Task: estimate the PBE0@PBE result for the cadmium aluminum oxide CdAl4O7 in C2/c, #15 (+2.4% uniaxial strain along [100]).
Answer: computed E_gap 5.6 eV

Q: What does SevenNet-l3i5 (machine-learned potential) give for CdCoO2 in P-4m2 (remark: not the ground state)?
A: The second-order elastic constant C44 is 30.07 GPa, the Hill-averaged Poisson ratio is 0.396, the longitudinal sound velocity vl (polycrystalline) is 4.571 km/s, the shear sound speed (polycrystalline) is 1.899 km/s and the Debye temperature from elastic constants is 262.5 K.

Task: estimate the MACE-MPA-0+D3(BJ) (machine-learned potential) result for the lithium gold indium selenide LiAuIn2Se4 in I-4, #82.
Answer: volume per atom 26 Å^3/atom

Task: estimate the PBEsol+D3(BJ) result for Cs2Ga2Br3Cl3 in Fmm2, #42.
Answer: computed minimum direct band gap 1.626 eV

Task: estimate the PBEsol result for HfZrGe2O8 in P2, #3.
Answer: volume per atom 11 Å^3/atom

Task: estimate the EAM (force field) result for the Mg-Pb compound MgPb in Pmma, #51 (+3% biaxial strain in the (001) plane, other dimensions held) (remark: doubtful: it relaxed to a cell whose proportions differ from the given one's by over 8%; without LO-TO splitting).
Answer: highest phonon wavenumber at q = 0 (without LO–TO splitting) 165 cm-1

Q: What does LDA+U give for the lead scandium tantalum oxide Pb2ScTaO6 in Amm2, #38?
A: The hole effective mass (harmonic mean over directions) is 0.533 m_e.

Task: estimate the MACE-MPA-0 (machine-learned potential) result for the Mn-Pt-Pd compound Mn2PtPd in Pmmm, #47 (remark: not the ground state).
Answer: enthalpy of formation -0.3 eV per atom

Q: What does GW (G0W0@PBEsol) give for PbCl2-type BaI2?
A: The computed E_gap is 5.1 eV.

Q: What does r2SCAN give for CuCoNi in I4mm?
A: The net magnetization is 0.8 μ_B/atom.

Task: estimate the Tersoff (force field) result for Si7C in P3m1, #156 (+1.6% uniaxial strain along [11-20]).
Answer: E(ε) − E(0) 1.770 meV per atom and uniaxial stress σ (positive in tension) 2.043 GPa

Task: estimate the PBE+U result for BaFeF4 in Cmc21.
Answer: enthalpy of formation -3.4 eV per atom

Q: What does WC give for δ′-NbN in P63/mmc (started as NiAs type) (remark: doubtful: it includes the strain energy of another functional's geometry)?
A: The energy relative to the WC-type phase is 150.6 meV per atom.

Q: What does PET-OMat-S (machine-learned potential) give for W6C5 in C2/m?
A: The compression modulus is 349 GPa.

Q: What does r2SCAN give for the tantalum tungsten molybdenum sulfide TaW2MoS8 in P3m1, #156 (remark: doubtful: it includes the strain energy of another functional's geometry)?
A: The enthalpy of formation is -1.0 eV per atom.

Task: estimate the PBE result for PtCu in P4/mmm (at 6 GPa).
Answer: volume per atom 14 Å^3/atom

Task: estimate the PET-OMat-S (machine-learned potential) result for Al3PSb2 in Imm2.
Answer: compression modulus 57 GPa

Q: What does PBEsol give for MgTiO3 in Cm?
A: The electron band mass is 2.83 m_e.

Task: estimate the HSEsol result for the lanthanum titanium oxide La3TiO6 in P-62m, #189.
Answer: computed E_gap 0.0 eV

Q: What does PBE+D3(BJ) give for ReWS2Se2 in P-6m2?
A: The volume per atom is 19 Å^3/atom.

Task: estimate the PBEsol result for MgZn2S2Se in Imm2, #44.
Answer: lowest q = 0 optical phonon frequency ν_opt (minus sign if imaginary) 72.92 cm-1, ⟨ε∞⟩ 5.662 and directionally averaged long-wavelength refractive index 2.380

Q: What does rSCAN give for the strontium lead hafnium oxide SrPbHf2O6 in Pmm2, #25?
A: The computed minimum direct band gap is 3.768 eV.

Q: What does PBEsol give for Sn2Ge3Si7 in Cm, #8 (-1.5% uniaxial strain along [001])?
A: The computed E_gap is 0.0 eV.

Task: estimate the SevenNet-0 (machine-learned potential) result for the zinc tin oxide ZnSnO3 in R32, #155 (remark: without LO-TO splitting).
Answer: highest phonon wavenumber at q = 0 (without LO–TO splitting) 617 cm-1